Calculated properties

formula; symmetry; case; method; remark; result
ordered Hg0.75Zn0.25S0.75Te0.25; R3m; -; optPBE-vdW; -; heat of formation -0.27 eV atom⁻¹
B5N4Sb; I-4; -; DFT (LDA); -; hole eff. mass (directional harmonic avg.) 0.856 m_e
Zn2AgZr; Fm-3m; -; DFT-r2SCAN; -; "density of electronic states g(E) within roughly 0.2 eV on either side of the Fermi level 0.425 states/eV per atom; average Fermi velocity 5.438 10⁵ m/s; isotropically averaged Drude plasma energy 4.828 eV; ρ × λ (directional average) 12.79 10⁻¹⁶ Ω m²"
Rh3BaB2; P6/mmm; -; DFT-PBEsol; -; cell volume per atom 13.7 Å³/atom
Co2TaTiSi2; Amm2; -1.2% biaxial strain in the (010) plane; rev-vdW-DF2; -; cell volume per atom 13.0 Å³/atom
In2Ga2PSbAs2; Pm; -; DFT-r2SCAN; -; heat of formation -0.33 eV atom⁻¹
ordered BeSe0.75S0.25; Amm2; -; DFT-HSE06; -; mean separation ⟨d⟩ between selenium and its 4 closest neighbors 2.221 Å
ZnHfN2; I-42d; -; DFT-PBEsol; doubtful; hole eff. mass (directional harmonic avg.) 1.376 m_e